Ga$_{3}$In$_{4}$Sb$_{7}$ in #8, neutral Sb$_{Ga}$ defect (site 1 of 3), 42-atom cell, μ$_{i}$ = μ$_{i}$(pure element) / DFT-r2SCAN / defect formation energy 1.43 eV
Ba4BiTeO in Cmcm, neutral Ba vacancy (13-fold site), 28-atom cell, from the pure elements / DFT-HSE06 (remark: doubtful: it includes the strain energy of another functional's geometry) / defect formation energy 0.34 eV
SnMgRbCs in #38, neutral Mg$_{Sn}$ defect (site 1 of 2), 32-atom cell, μ$_{i}$ = μ$_{i}$(pure element) / DFT (LDA) (remark: doubtful: it includes the strain energy of another functional's geometry) / defect formation energy 1.78 eV
AuCaSrSi$_{3}$ in #69, neutral Ca$_{Sr}$ defect, 24-atom cell, μ$_{i}$ = μ$_{i}$(pure element) / r2SCAN+SOC / defect formation energy 0.04 eV
RbGeO$_{6}$I in #149, neutral He$_{i}$ defect, 27-atom cell, μ$_{i}$ = μ$_{i}$(pure element) / DFT-HSE06 / defect formation energy 0.13 eV
Pd$_{9}$CrTa$_{2}$ in #123, neutral Cr$_{Ta}$ defect, 24-atom cell, μ$_{i}$ = μ$_{i}$(pure element) / MACE-MPA-0 (machine-learned potential) / defect formation energy 0.75 eV
InCaClBr$_{2}$ in #63, neutral Vac$_{Br}$ defect, 30-atom cell, μ$_{i}$ = μ$_{i}$(pure element) / r2SCAN+rVV10 / defect formation energy 4.24 eV
CoMn$_{2}$Ba$_{3}$O$_{9}$ in #160, neutral Vac$_{O}$ defect (site 2 of 3), 30-atom cell, μ$_{i}$ = μ$_{i}$(pure element) / DFT-r2SCAN / defect formation energy 2.19 eV
RuCa$_{6}$O$_{8}$ in #139, neutral Ru$_{Ca}$ defect, 30-atom cell, μ$_{i}$ = μ$_{i}$(pure element) / MACE-MPA-0 (machine-learned potential) / defect formation energy 6.10 eV
MnBaS$_{2}$O$_{8}$ in #148, neutral Vac$_{O}$ defect (3-fold site), 36-atom cell, μ$_{i}$ = μ$_{i}$(pure element) / r2SCAN+rVV10 (remark: doubtful: it includes the strain energy of another functional's geometry) / defect formation energy 3.18 eV
GaZn$_{2}$Ag$_{9}$ in #123, neutral Zn$_{Ag}$ defect (site 4 of 4), 24-atom cell, μ$_{i}$ = μ$_{i}$(pure element) / DFT-r2SCAN / defect formation energy -0.05 eV
NbTi3O8 in Pmm2, neutral Ti vacancy (site 3 of 3), 24-atom cell, from the pure elements / PET-MAD-S 1.6 (machine-learned potential) / defect formation energy 10.20 eV
B$_{2}$AsP in #115, neutral Vac$_{B}$ defect, 32-atom cell, μ$_{i}$ = μ$_{i}$(pure element) / PBEsol+D3 (remark: doubtful: it includes the strain energy of another functional's geometry) / defect formation energy 3.17 eV
La2Ir4ZnGe3 in P-4m2, neutral La vacancy, 30-atom cell, from the pure elements / mBEEF (remark: doubtful: it includes the strain energy of another functional's geometry) / defect formation energy 4.80 eV
Ca2PdCuAl4 in Amm2, neutral Pd vacancy, 32-atom cell, from the pure elements / DFT-PBEsol / defect formation energy 2.76 eV
Pt$_{4}$TiS$_{3}$Se$_{7}$ in #156, neutral Se$_{S}$ defect (site 3 of 3), 45-atom cell, μ$_{i}$ = μ$_{i}$(pure element) / DFT-r2SCAN (remark: doubtful: it includes the strain energy of another functional's geometry) / defect formation energy 0.00 eV
Al$_{3}$Sc$_{5}$ in #123, neutral He$_{i}$ defect, Sc-rich limit, 32-atom supercell / DFT-PBEsol / defect formation energy 1.77 eV
Ca$_{3}$NTe in #221, neutral N$_{i}$ defect, 40-atom cell, μ$_{i}$ = μ$_{i}$(pure element) / DFT-r2SCAN / defect formation energy -1.02 eV
Ni$_{2}$La$_{3}$N$_{3}$P$_{2}$ in #139, neutral N$_{i}$ defect, 50-atom cell, μ$_{i}$ = μ$_{i}$(pure element) / r2SCAN+rVV10 / defect formation energy 0.27 eV
InSc$_{6}$YN$_{8}$ in #160, neutral Vac$_{N}$ defect (site 1 of 8), 48-atom cell, μ$_{i}$ = μ$_{i}$(pure element) / DFT-r2SCAN / defect formation energy 3.77 eV
PtFeHf$_{2}$Sb$_{2}$ in #122, neutral Fe$_{Sb}$ defect, 24-atom cell, μ$_{i}$ = μ$_{i}$(pure element) / SevenNet-l3i5 (machine-learned potential) / defect formation energy 2.14 eV
Zr$_{4}$C$_{3}$Si in #194, neutral Vac$_{Si}$ defect, 64-atom cell, μ$_{i}$ = μ$_{i}$(pure element) / r2SCAN+D3(BJ)-ATM (remark: doubtful) / defect formation energy 2.00 eV
CrHf$_{2}$Si$_{2}$ in #127, neutral Vac$_{Hf}$ defect, 30-atom cell, μ$_{i}$ = μ$_{i}$(pure element) / DFT-r2SCAN (remark: doubtful: it includes the strain energy of another functional's geometry) / defect formation energy 3.01 eV
Ga$_{3}$AuPd$_{4}$Sr$_{2}$ in #115, neutral Vac$_{Pd}$ defect (site 1 of 3), 30-atom cell, μ$_{i}$ = μ$_{i}$(pure element) / DFT-HSE06 (remark: doubtful: it includes the strain energy of another functional's geometry) / defect formation energy 1.58 eV